DFT results

compound & case & theory & remark & classical capture barrier from the configuration-coordinate curves (electron capture at charge -1) [eV] \\
\hline
baddeleyite-type HfO$_{2}$ & complex formed by tin on the hafnium site and a hydrogen interstitial defect (Sn$_{Hf}$–H$_{i}$), μ$_{tot}$(q = -1) = 0 μB, μ$_{tot}$(q = -2) = 1 μB, q = -2 in a metastable atomic configuration & HISS & one charge is never the lowest (negative U); the pair isn't bound at some charges; such barriers missed their lab check, and real ones can be far lower & 0.11 \\